First-principles data

PBEsol on HSE06 geometries gives manganese at the gallium position complexed with interstitial fluorine (Mn(Ga)–F(i)) in wurtzite GaN (No. 186) (charge +2, spin 1/2, about Cs symmetry, nucleus: Ga with 4 N at 1.90 to 2.03 Å, 3.51 Å from the atom with the most spin) (remark: may be spin-contaminated) a quadrupole coupling eQVzz/h of ⁶⁹Ga of 57.1 MHz and a net spin on the atom (in its Voronoi cell) of 0.000 electrons.